Calculated properties

wurtzite Al$_{0.67}$Sc$_{0.33}$N(0001) capacitor with short-circuited Pt(111) electrodes, 8 cation planes thick, ordered alloy with zigzag chains of the rarer cation, fcc Pt strained to fit the film, abrupt single-domain model, polarized from bottom to top, with one added H atom in the layer of cation plane 2 from the bottom, one per 55 Å², neutral cell, planes counted from the interface that the polarization points away from; r2SCAN+rVV10 (remark: not checked against measurements); out-of-plane polar cation-anion offset in cation plane 7: 0.53 Å; out-of-plane polar cation-anion offset in cation plane 8: 0.58 Å